Computed values

Within r2SCAN+rVV10, P63/m Si3N4(11-20) on I-42d CdGeAs2(101) is found to have a work of separation per unit area of 2.16 J/m2, a shortest distance across the interface of 1.87 Å and an interfacial dipole energy of 0.929 eV.

trigonal Li2CeN2(0001) covered by orthorhombic Cu2MgSiS4(010) was studied in r2SCAN+rVV10, where its work of separation per unit area equals 0.935 J/m2, its shortest distance across the interface equals 1.95 Å and its interfacial dipole energy equals 2.46 eV.

Fm-3m Ni(100) on Fm-3m TiC(100) was studied in r2SCAN+rVV10, where its work of separation per unit area equals 3.50 J/m2, its shortest distance across the interface equals 1.99 Å and its work function of the film minus that of the substrate equals 0.541 eV.

Within r2SCAN+rVV10, tetragonal CuInSe2(101) covered by monoclinic HfSe3(10-1), coincidence cell 2 is found to have a work of separation per unit area of 0.365 J/m2, a shortest distance across the interface of 2.41 Å and an interfacial dipole energy of 0.0171 eV.

Within r2SCAN+rVV10, orthorhombic PdP2O6(210) covered by hexagonal PbI2(0001) [4H polytype] is found to have a work of separation per unit area of 0.848 J/m2, a shortest distance across the interface of 2.30 Å and an interfacial dipole energy of -1.86 eV.

Within r2SCAN+rVV10, orthorhombic MgB7(001) covered by hexagonal Ti(10-11) (remark: this method failed a lab check: work of separation) is found to have a work of separation per unit area of 4.24 J/m2.

hexagonal LaZn5(10-10) covered by tetragonal Hf2Si(101) was studied in r2SCAN+rVV10, where its work of separation per unit area equals 3.00 J/m2, its shortest distance across the interface equals 2.42 Å and its work function of the film minus that of the substrate equals -0.642 eV.

Within r2SCAN+rVV10, orthorhombic Bi2Al4O9(010) covered by cubic Co3O4(110), coincidence cell 2 is found to have a work of separation per unit area of 0.981 J/m2, a shortest distance across the interface of 1.97 Å and an interfacial dipole energy of 2.13 eV.

monoclinic NdS2(100) covered by cubic NdTe(100) was studied in r2SCAN+rVV10 (remark: this method failed a lab check: work of separation), where its work of separation per unit area equals 0.683 J/m2.

Within r2SCAN+rVV10, monoclinic SrNb2O6(010) covered by rhombohedral ZnSnO3(11-20), coincidence cell 2 is found to have a work of separation per unit area of 1.67 J/m2, a shortest distance across the interface of 1.93 Å and an interfacial dipole energy of 0.775 eV.

Within r2SCAN+rVV10, Pt(111) deposited on HfO2(111) (baddeleyite type) (remark: this method failed a lab check: a work of adhesion's change between two substrates) is found to have an interface separation energy of 1.23 J/m2, a work of adhesion (limited to the metal's work of cohesion) of 1.23 J/m2 and a contact angle of 115 °.

Within r2SCAN+rVV10, Fm-3m Rb2PtCl6(100) on Pa-3 MgTe2(100) is found to have a work of separation per unit area of 0.216 J/m2, a shortest distance across the interface of 2.78 Å and an interfacial dipole energy of -1.14 eV.